Calculated properties

We ran HSE06 on BeMgSi₂P₄ (I4̄, #82) and found that its calculated E_gap is 1.98 eV.
We ran PBEsol+DMFT on PdSi₂ (I4/mmm, #139) and found that its calculated E_gap is 0.00 eV.
We ran HSE06 on BiNa₂Cs (Fm3̄m, #225) and found that its calculated E_gap is 0.55 eV.
When HgCdSeTe (P4/nmm, #129) is calculated with HSE06, the calculated E_gap is 0.00 eV.
We ran HSE06 on niobium gallium carbide (R3m, #160) and found that its calculated E_gap is 0.00 eV.
When CrAs₂Se₆ (R3, #146) (+2.4% biaxial strain in the (0001) plane, other dimensions held) is calculated with PBEsol+DMFT, the calculated E_gap is 0.00 eV.
When C₈H₁₀N₂O₆ (P1, #1) (+2.4% uniaxial strain along [100], other dimensions held) is calculated with M11, the calculated E_gap is 9.83 eV.
When yttrium oxide iodide (R3̄m, #166) is calculated with HSE06+D3(BJ), the calculated E_gap is 3.22 eV.